Simulation summary

[r2SCAN] am-InGaZnO4, O atom (bonded to 1 In, 1 Ga and 2 Zn; 2.61 Å from the defect) at interstitial H (charge -1; as H on metal; nearest metals Ga at 1.6 Å, Zn at 1.8 Å, Zn at 2.9 Å, Ga at 3.1 Å and Zn at 3.5 Å) (remark: not checked against measurements; a learned potential made the glass; usually not the lowest form at this charge; includes a lasting rearrangement of the glass; without the cell's charged background, about 0.2 eV higher per unit of positive charge; with the core hole its sign may differ): initial-state O 1s binding-energy shift (relative to its element's mean in the defect-free film) = 0.14 eV, initial-state O 1s binding-energy shift (relative to the same atom without the defect) = 0.01 eV